Compound; System; Method; Remark; Result
gaseous MnCp(CO)(N2); name: carbonyl(cyclopentadienyl)(dinitrogen)manganese; PBE0-D3(BJ)//ωB97X-D3(BJ); not checked against measurements; vertical electron detachment energy of the anion 1.03 eV
gaseous Co(MeCp)(C4H6); name: (butadiene)(methylcyclopentadienyl)cobalt; ωB97M-V//ωB97X-D3(BJ); "not checked against measurements; a ground state's spin is unsure"; VDE (rearranged anion) 0.88 eV